Au2 Ir1 La4 Rh3 (Cm) by r2SCAN => average bond length from Rh to its 7 closest atoms 2.836 Å, average bond length from Ir to its 7 closest atoms 2.845 Å